Simulation summary

cubic Fr2InGaCl6 (space group Fm-3m)
functional: r2SCAN+rVV10 shifted to the HSE06 gap
long-wavelength refractive index: 1.95
ε_inf: 3.81
index of refraction at 589 nm: 2.08
lowest photon energy with direct absorption coefficient α_dir ≥ 1 μm⁻¹: 3.09 eV
computed optical absorption onset relative to Eg: 0.69 eV
lowest photon energy with direct absorption coefficient α_dir ≥ 10 μm⁻¹: 3.09 eV

orthorhombic Sc3OS (space group Cmcm)
functional: r2SCAN meta-GGA
Bader partial charge averaged over O sites: -1.53 e
Bader partial charge averaged over S sites: -1.57 e

tetragonal Zr5Fe4Au (space group P4/mmm)
functional: r2SCAN meta-GGA
V/N: 17.4 Å³ per atom

orthorhombic RbZnRhF6 (space group Imma)
functional: r2SCAN meta-GGA
number of electrons in occupied 4p states per Rb atom: 6.0
mean energy of the filled rubidium 4p states measured from the valence band edge: -9.59 eV
number of electrons in occupied 3d states per Zn atom: 9.9
mean energy of the filled zinc 3d states measured from the valence band edge: -4.05 eV
number of electrons in occupied 4d states per Rh atom: 7.1
mean energy of the filled rhodium 4d states measured from the valence band edge: -1.92 eV

orthorhombic Gd3NSe3 (space group Pnma)
functional: r2SCAN meta-GGA
300 K effective density of valence-band states NV: 2.4e+19 cm⁻³
spacing between the uppermost valence band and the next one of like spin: 0.00 eV
energy distance to the opposite-spin VBM: 0.09 eV

orthorhombic LiGaF4 (space group Cmmm)
functional: r2SCAN meta-GGA
a-axis hole effective mass: 3.1 m₀
mh* (∥ c): 4.2 m₀
mh* along b: 5.2 m₀

Sr3Au5 (space group Cmcm)
functional: r2SCAN meta-GGA
Sr 4d contribution to N(EF) in states per eV per Sr atom: 0.38
Au 5d contribution to N(EF) in states per eV per Au atom: 0.044

tetragonal YPdAuSi2 (space group I-4m2)
functional: r2SCAN meta-GGA
E_f: -0.81 eV per atom